Calculated properties

At the r2SCAN with HSE06 band edges level, the point defect H(i) in Cu4SiP8 (space group I41/a) shows a (+1/−1) defect level above the top of the valence band of 1.27 eV and a (+1/−1) defect level below the bottom of the conduction band of 0.66 eV.